Co5Fe3 (Fmmm) | r²SCAN | colour CIELAB (L*): 78 | colour CIELAB (a*): 0.00 | colour CIELAB (b*): -1 | colour CIELAB (C*): 1
Rh2YSi2 (P4/nmm) | r²SCAN | colour CIELAB (L*): 75 | colour CIELAB (a*): 0.00 | colour CIELAB (b*): 4 | colour CIELAB (C*): 4
Rh7Sc4Sb6 (Im-3m) | r²SCAN | colour CIELAB (L*): 76 | colour CIELAB (a*): -2 | colour CIELAB (b*): 4 | colour CIELAB (C*): 4
Pd5LaCaGe2 (P4/mmm) | r²SCAN | colour CIELAB (L*): 79 | colour CIELAB (a*): -1 | colour CIELAB (b*): -2 | colour CIELAB (C*): 2
SnPdPr (P-62m) | r²SCAN | colour CIELAB (L*): 75 | colour CIELAB (a*): 3 | colour CIELAB (b*): 0.00 | colour CIELAB (C*): 3
SnPd6Sr2As (R-3m) | r²SCAN | colour CIELAB (L*): 76 | colour CIELAB (a*): 0.00 | colour CIELAB (b*): 1 | colour CIELAB (C*): 1
Au6MgCa (Pmm2) | r²SCAN | colour CIELAB (L*): 89 | colour CIELAB (a*): -2 | colour CIELAB (b*): 14 | colour CIELAB (C*): 14
Ni2Ca3Si4 (C2/m) | r²SCAN | colour CIELAB (L*): 75 | colour CIELAB (a*): -1 | colour CIELAB (b*): 13 | colour CIELAB (C*): 13
IrRhTi2 (Fm-3m) | r²SCAN | colour CIELAB (L*): 72 | colour CIELAB (a*): -2 | colour CIELAB (b*): -4 | colour CIELAB (C*): 5
InRuHf2 (P4/mmm) | r²SCAN | colour CIELAB (L*): 78 | colour CIELAB (a*): 1 | colour CIELAB (b*): 0.00 | colour CIELAB (C*): 1
CaCuP (P-6m2) | r²SCAN | colour CIELAB (L*): 70 | colour CIELAB (a*): -2 | colour CIELAB (b*): -5 | colour CIELAB (C*): 5
GaPd2La2 (Immm) | r²SCAN | colour CIELAB (L*): 78 | colour CIELAB (a*): -1 | colour CIELAB (b*): 12 | colour CIELAB (C*): 12
W6Ta5Hf (Immm) | r²SCAN | colour CIELAB (L*): 74 | colour CIELAB (a*): 3 | colour CIELAB (b*): 1 | colour CIELAB (C*): 3
Ta4Au2CN (P-3m1) | r²SCAN | colour CIELAB (L*): 78 | colour CIELAB (a*): 2 | colour CIELAB (b*): 4 | colour CIELAB (C*): 4
Au8Pt2Mg (C2/m) | r²SCAN | colour CIELAB (L*): 82 | colour CIELAB (a*): 0.00 | colour CIELAB (b*): 6 | colour CIELAB (C*): 6
La3NiRh2InSn2 (Amm2) | r²SCAN | colour CIELAB (L*): 77 | colour CIELAB (a*): 1 | colour CIELAB (b*): 3 | colour CIELAB (C*): 3
ZnAu2Mg (Fm-3m) | r²SCAN | colour CIELAB (L*): 91 | colour CIELAB (a*): -4 | colour CIELAB (b*): -4 | colour CIELAB (C*): 6
SnGe (P63mc) | r²SCAN | colour CIELAB (L*): 74 | colour CIELAB (a*): 0.00 | colour CIELAB (b*): -6 | colour CIELAB (C*): 6
NiLa5Ge2 (Pbam) | r²SCAN | colour CIELAB (L*): 76 | colour CIELAB (a*): 0.00 | colour CIELAB (b*): 3 | colour CIELAB (C*): 3
Rh4AgZn5 (P4/mmm) | r²SCAN | colour CIELAB (L*): 79 | colour CIELAB (a*): -2 | colour CIELAB (b*): 2 | colour CIELAB (C*): 2
Ru3TaSc2 (Cmmm) | r²SCAN | colour CIELAB (L*): 76 | colour CIELAB (a*): 2 | colour CIELAB (b*): 1 | colour CIELAB (C*): 2
Rh3CoTi4 (P4/mmm) | r²SCAN | colour CIELAB (L*): 73 | colour CIELAB (a*): 3 | colour CIELAB (b*): -3 | colour CIELAB (C*): 4
Bi3Sc4Ca2O2 (I4/mmm) | r²SCAN | colour CIELAB (L*): 62 | colour CIELAB (a*): -1 | colour CIELAB (b*): -7 | colour CIELAB (C*): 7
Sn2PtNi (P-3m1) | r²SCAN | colour CIELAB (L*): 78 | colour CIELAB (a*): 2 | colour CIELAB (b*): 0.00 | colour CIELAB (C*): 2